{"compound": "cubic boron nitride", "system": "V_B-S_N pair, charge -1, spin 1/2, about C3v symmetry, nucleus: B with 4 N at 1.49 to 1.58 Å, 2.83 Å from the atom with the most spin, mean of 6 alike", "method": "hybrid DFT (HSE06)", "remark": "in a test radical the isotropic part was over 25% off the all-electron value", "smallest-magnitude ¹¹B A-tensor principal component [MHz]": -3.10, "principal ¹¹B hyperfine coupling constant with the second-largest absolute value [MHz]": -5.57, "¹¹B principal hyperfine component Azz (largest in magnitude) [MHz]": -6.17, "core-polarization correction to the ¹¹B Fermi-contact hyperfine coupling [MHz]": 0.52}
{"compound": "wurtzite aluminum nitride", "system": "Be_Al-B_Al pair, charge 0, spin 1/2, about C1 symmetry, nucleus: B with 4 N at 1.60 to 1.67 Å, part of the defect, 1.6 Å from the atom with the most spin", "method": "hybrid DFT (HSE06)", "remark": "in a test radical the isotropic part was over 25% off the all-electron value", "smallest-magnitude ¹¹B A-tensor principal component [MHz]": -17.6, "principal ¹¹B hyperfine coupling constant with the second-largest absolute value [MHz]": -24.7, "¹¹B principal hyperfine component Azz (largest in magnitude) [MHz]": -25.9, "core-polarization correction to the ¹¹B Fermi-contact hyperfine coupling [MHz]": 2.08}
{"compound": "cubic C (carbon)", "space_group": "Fd-3m, #227", "system": "Sn_C-B_C pair, charge 0, spin 1/2, about C3v symmetry, nucleus: B with 3 C at 1.54 Å and 1 Sn at 1.94 Å, part of the defect and with the most spin", "method": "hybrid DFT (HSE06)", "remark": "in a test radical the isotropic part was over 25% off the all-electron value", "smallest-magnitude ¹¹B A-tensor principal component [MHz]": 47.4, "principal ¹¹B hyperfine coupling constant with the second-largest absolute value [MHz]": 47.4, "¹¹B principal hyperfine component Azz (largest in magnitude) [MHz]": 139, "core-polarization correction to the ¹¹B Fermi-contact hyperfine coupling [MHz]": -42.5}